Computed values

| Compound | Case | Method | Remark | Result |
|---|---|---|---|---|
| reaction Rh(cod)(Cp)* → Rh(cod)* + (Cp)* on Rh(111) precovered with 7.6 CO per nm² | 1.57 nm² cell, cod: 1,5-cyclooctadiene | harmonic transition-state theory on r²SCAN+rVV10//rev-vdW-DF2 | the same calculation in rev-vdW-DF2 missed its lab check on clean surfaces' barriers; the path may rise further; only an estimate, as no saddle converged; the slab's lower magnetic state isn't used; may be too fast, as any rise to the separated fragments isn't counted | log10 of the forward rate constant in s⁻¹ (200 °C) 8.7; log10 of the forward rate constant in s⁻¹ (300 °C) 9.3; log10 of the forward rate constant in s⁻¹ (400 °C) 9.8 |
| reaction iPr-dad* → CH3CH(CH3)NCHCNCH(CH3)CH3* + H* on Co/Si-terminated CoSi2(110) | iPr-dad: 1,4-diisopropyl-1,4-diazabutadiene | harmonic transition-state theory on rev-vdW-DF2 | this method missed its lab check on barriers | log10 of the forward rate constant in s⁻¹ (200 °C) 10.2; log10 of the forward rate constant in s⁻¹ (300 °C) 10.8; log10 of the forward rate constant in s⁻¹ (400 °C) 11.2; log10 of the backward rate constant in s⁻¹ (300 °C, per site at unit coverages) 8.2; log10 of the reaction probability per collision from the gas (300 °C) 0.0 |
| reaction CoH(PF₃)₄* → CoH(PF₃)₃* + PF₃* on the Co/Si termination of CoSi(100) precovered by CH₃ at 5.1 per nm² | simulation cell of 1.56 nm² in the surface plane | harmonic transition-state theory on RPBE//rev-vdW-DF2 | it may split as it lands; only an estimate, as no saddle converged; may be too fast, as any rise to the separated fragments isn't counted; the reactant is unbound in this method, so this means little | log10 of the forward rate constant in s⁻¹ (200 °C) -22.7; log10 of the forward rate constant in s⁻¹ (300 °C) -16.8; log10 of the forward rate constant in s⁻¹ (400 °C) -12.6 |
| the reaction C2H5* → C2H4* + H* on Hf/N-terminated HfN(100) | - | harmonic transition-state theory on optB88-vdW//rev-vdW-DF2 | the same calculation in rev-vdW-DF2 missed its lab check on barriers | log10 of the forward rate constant in s⁻¹ (200 °C) 2.7; log10 of the forward rate constant in s⁻¹ (300 °C) 4.6; log10 of the forward rate constant in s⁻¹ (400 °C) 5.9; log10 of the backward rate constant in s⁻¹ (300 °C, per site at unit coverages) 5.4 |
| reaction Ru(tmm)(CO)3* → Ru(CH2C(CH)CH2)(CO)3* + H* on Al-terminated RuAl(100) precovered with 16.1 H per nm² | 1.61 nm² cell, tmm: trimethylenemethane | harmonic transition-state theory on r²SCAN+rVV10//rev-vdW-DF2 | the same calculation in rev-vdW-DF2 missed its lab check on clean surfaces' barriers; may be too fast, as any rise to the separated fragments isn't counted | log10 of the forward rate constant in s⁻¹ (200 °C) -3.6; log10 of the forward rate constant in s⁻¹ (300 °C) -0.6; log10 of the forward rate constant in s⁻¹ (400 °C) 1.5 |
| reaction Mo(CH2CHCH2)Cp(CO)2* → Mo(CH2CCH2)Cp(CO)2* + H* on Mo(321) precovered with 1.8 CH2CHCH2 per nm² | simulation cell of 1.67 nm² in the surface plane | harmonic transition-state theory on r²SCAN+rVV10//rev-vdW-DF2 | the same calculation in rev-vdW-DF2 missed its lab check on clean surfaces' barriers; the layer rearranges into a higher form than its reference, and a lower one may exist; an adsorbate's ring lies on the surface, and has nearly left its metal; the search may have missed a lower arrangement of the layer; may be too fast, as any rise to the separated fragments isn't counted | log10 of the forward rate constant in s⁻¹ (200 °C) 3.4; log10 of the forward rate constant in s⁻¹ (300 °C) 5.3; log10 of the forward rate constant in s⁻¹ (400 °C) 6.6 |
| N₂H₄(a) → NH₂NH(a) + H(a) on the Ir(211) surface with a preadsorbed fluorine density of 12.8 atoms/nm² | simulation cell of 1.09 nm² in the surface plane | harmonic transition-state theory on r²SCAN+rVV10//rev-vdW-DF2 | the same calculation in rev-vdW-DF2 missed its lab check on clean surfaces' barriers; the layer rearranges into a higher form than its reference, and a lower one may exist | log10 of the forward rate constant in s⁻¹ (200 °C) -4.7; log10 of the forward rate constant in s⁻¹ (300 °C) -1.6; log10 of the forward rate constant in s⁻¹ (400 °C) 0.7 |
| elementary step RuCl₄* → RuCl₃* + Cl* on Cl-covered Ru(0001) with 5.9 preadsorbed Cl atoms per nm² | simulation cell of 1.02 nm² in the surface plane | harmonic transition-state theory on RPBE//rev-vdW-DF2 | an adsorbed state may be short-lived; the barrier may be too high, as the path starts above the reactants' lowest state; only an estimate, as no saddle converged; may be too fast, as any rise to the separated fragments isn't counted | log10 of the forward rate constant in s⁻¹ (200 °C) 5.1; log10 of the forward rate constant in s⁻¹ (300 °C) 6.5; log10 of the forward rate constant in s⁻¹ (400 °C) 7.4 |
| reaction Al(CH3)(Cp)* → Al(Cp)* + CH3* on Al/Co-terminated CoAl(110) | - | harmonic transition-state theory on RPBE//rev-vdW-DF2 | an adsorbate's ring lies on the surface, and has nearly left its metal | log10 of the forward rate constant in s⁻¹ (200 °C) -2.5; log10 of the forward rate constant in s⁻¹ (300 °C) 0.0; log10 of the forward rate constant in s⁻¹ (400 °C) 1.7 |
| MoCl₅ + SiH₃ → MoCl₄ + SiH₃Cl reaction with all species adsorbed on Si-terminated Mo₅Si₃(110) | - | harmonic transition-state theory on optB88-vdW//rev-vdW-DF2 | the same calculation in rev-vdW-DF2 missed its lab check on barriers; a much lower path may exist; only an estimate, as no saddle converged; further bonds break past the saddle | log10 of the forward rate constant in s⁻¹ (200 °C, per site at unit coverages) -11.5; log10 of the forward rate constant in s⁻¹ (300 °C, per site at unit coverages) -7.0; log10 of the forward rate constant in s⁻¹ (400 °C, per site at unit coverages) -3.8 |
| reaction Ti(CH3CH(CH3)O)4* → Ti(CH3CH(CH3)O)3(CH3C(CH3)O)* + H* on Si-terminated C54-TiSi2(111) precovered with 7.7 CH3 per nm² | simulation cell of 1.82 nm² in the surface plane | harmonic transition-state theory on rev-vdW-DF2 | this method missed its lab check on clean surfaces' barriers; the surface itself rearranges; an adsorbed state may be short-lived; a lower path may have been missed; may be too fast, as any rise to the separated fragments isn't counted | log10 of the forward rate constant in s⁻¹ (200 °C) -7.9; log10 of the forward rate constant in s⁻¹ (300 °C) -4.2; log10 of the forward rate constant in s⁻¹ (400 °C) -1.6 |
| reaction Ni(Me-amd)2* → Ni(Me-amd)* + Me-amd* on Al/Ni-terminated NiAl(110) precovered with 11.0 H per nm² | 1.64 nm² cell, Me-amd: N,N'-dimethylacetamidinate | harmonic transition-state theory on optB88-vdW//rev-vdW-DF2 | the same calculation in rev-vdW-DF2 missed its lab check on clean surfaces' barriers; the barrier may be far too high, as the path may not begin at the reactant's lowest pose; may be too fast, as any rise to the separated fragments isn't counted | log10 of the forward rate constant in s⁻¹ (200 °C) 0.1; log10 of the forward rate constant in s⁻¹ (300 °C) 2.5; log10 of the forward rate constant in s⁻¹ (400 °C) 4.2; log10 of the reaction probability per collision from the gas (300 °C, if the layer doesn't block it) 0.0 |
| the reaction Hf(CH3O)(MeCp)2(CH3)* → Hf(CH3O)(MeCp)2* + CH3* on Si-terminated HfSi(210) (axes b < c < a) | - | harmonic transition-state theory on RPBE//rev-vdW-DF2 | the reactant is unbound in this method, so this means little | log10 of the forward rate constant in s⁻¹ (200 °C) 5.8; log10 of the forward rate constant in s⁻¹ (300 °C) 7.1; log10 of the forward rate constant in s⁻¹ (400 °C) 8.0 |
| SiCl₃CH₃(a) → SiCl₂CH₃(a) + Cl(a) on the Co(0001) facet | - | harmonic transition-state theory on RPBE//rev-vdW-DF2 | further bonds break past the saddle; the reactant is unbound in this method, so this means little | log10 of the forward rate constant in s⁻¹ (200 °C) 1.9; log10 of the forward rate constant in s⁻¹ (300 °C) 3.8; log10 of the forward rate constant in s⁻¹ (400 °C) 5.0 |
| Al(CH₃)₂Cl* → Al(CH₃)Cl* + CH₃* on Ta-precovered, Al-terminated Al₃Ta(110) (17.9 Ta/nm²) | simulation cell of 1.4 nm² in the surface plane | harmonic transition-state theory on optB88-vdW//rev-vdW-DF2 | the same calculation in rev-vdW-DF2 missed its lab check on clean surfaces' barriers; a bond is so stretched that an adsorbate may be little more than its pieces; an adsorbed state may be short-lived; it may split as it lands; no saddle, as the path falls straight to the products; may be too fast, as any rise to the separated fragments isn't counted; further bonds break past the saddle | log10 of the forward rate constant in s⁻¹ (200 °C) 12.2; log10 of the forward rate constant in s⁻¹ (300 °C) 12.3; log10 of the forward rate constant in s⁻¹ (400 °C) 12.3 |
| AlI₂ + NiCl₂ → AlClI₂ + NiCl reaction with all species adsorbed on Al-terminated Ni₂Al₃(101̄1) | - | harmonic transition-state theory on rev-vdW-DF2 | this method missed its lab check on barriers; close to its periodic image, so may depend on the cell's size; the barrier may be far too high, as the top wasn't joined to the reactant; no saddle, as the path falls straight to the products | log10 of the forward rate constant in s⁻¹ (200 °C, per site at unit coverages) 7.0; log10 of the forward rate constant in s⁻¹ (300 °C, per site at unit coverages) 7.9; log10 of the forward rate constant in s⁻¹ (400 °C, per site at unit coverages) 8.5; log10 of the backward rate constant in s⁻¹ (300 °C, per site at unit coverages) 5.1 |